Within HSE06, In5Ga3P4As4 (Cm, monoclinic) is found to have a formation energy from the elements of -0.37 eV per atom.

Within LDA, YScAsTe (R3m) (remark: doubtful: it includes the strain energy of another functional's geometry) is found to have a formation energy from the elements of -1.45 eV per atom.

Within HSE06, Cu5Zn6 (Immm) (remark: doubtful: it includes the strain energy of another functional's geometry) is found to have a formation energy from the elements of -0.07 eV per atom.

La3NPBi (P21/m, monoclinic) was studied in WC (remark: doubtful: it includes the strain energy of another functional's geometry), where its formation energy from the elements equals -1.35 eV per atom.

Within vdW-DF-cx, Ti2Ni2Al (P4/mbm, tetragonal) (remark: doubtful: it includes the strain energy of another functional's geometry) is found to have a formation energy from the elements of -0.53 eV per atom.

Within PET-MAD-S 1.6 (machine-learned potential), BaCaPtAl (R3m, rhombohedral) is found to have a formation energy from the elements of -0.74 eV per atom.

Ni6SnSe2 (I4mm, tetragonal) was studied in SevenNet-0 (machine-learned potential), where its formation energy from the elements equals -0.23 eV per atom.

ordered Zr0.75Ti0.25Rh (P4/mmm, tetragonal) was studied in PBEsol, where its formation energy from the elements equals -0.74 eV per atom.

Within MACE-MPA-0 (machine-learned potential), V5Cu (Cmmm) is found to have a formation energy from the elements of 0.04 eV per atom.

Zr2TiSiO8 (Pm) was studied in WC (remark: doubtful: it includes the strain energy of another functional's geometry), where its formation energy from the elements equals -3.01 eV per atom.

CaIr2Sn2 (P4/nmm, tetragonal) was studied in PET-MAD-S 1.6 (machine-learned potential), where its formation energy from the elements equals -0.49 eV per atom.

Within PBEsol, Mg2Zn2Al (P4/mbm, tetragonal) is found to have a formation energy from the elements of -0.04 eV per atom.